Simulation summary

CSi9 [I-4] / PET-OMat-S (machine-learned potential) / E_form: 0.06 eV per atom
NbTi7C4 [R3m] / rev-vdW-DF2 (remark: doubtful: it includes the strain energy of another functional's geometry) / E_form: -0.70 eV per atom
ordered Hf0.5Zr0.5O2 [Cmmm] / RPBE / E_form: -3.45 eV per atom
Zr3Ge3Si6N16 [P1] / PET-OMat-S+D3(BJ) (machine-learned potential) / E_form: -0.97 eV per atom
ordered MgSi0.25Ge0.75 [Amm2] / PET-OMat-S (machine-learned potential) / E_form: 0.00 eV per atom
PbNaI3 [Pm-3m] / DFT-PBE / E_form: -0.82 eV per atom
PbNbCSn [P3m1] / DFT-PBE / E_form: 0.65 eV per atom
orthorhombic NiGe / revPBE (remark: doubtful: it includes the strain energy of another functional's geometry) / E_form: -0.29 eV per atom
NbMnO4 [I-4m2] / TPSS (remark: doubtful: it includes the strain energy of another functional's geometry) / E_form: -2.11 eV per atom
TiO2 [Pnma] / SevenNet-0 (machine-learned potential) / E_form: -3.08 eV per atom; vs experimental value: TiO2 (phase not stated): formation enthalpy = -938.7 kJ/mol (298 K)
TiNi3PtSi [P3m1] / DFT-PBEsol / E_form: -0.50 eV per atom
NiZnB [Pmn2_1] / DFT-r2SCAN (remark: doubtful: it includes the strain energy of another functional's geometry) / E_form: 0.03 eV per atom
PbGeO2 [P4/nmm] / r2SCAN+rVV10 (remark: doubtful: it includes the strain energy of another functional's geometry) / E_form: -1.11 eV per atom
FeAgS2O8 [C2/m] / DFT-PBE (remark: doubtful: it includes the strain energy of another functional's geometry) / E_form: -1.10 eV per atom
Al2GaB3Sb6 [P3m1] / PET-MAD-S 1.6 (machine-learned potential) / E_form: 0.22 eV per atom
Pb2Mo [P6_222] / PET-OMat-S (machine-learned potential) / E_form: 0.74 eV per atom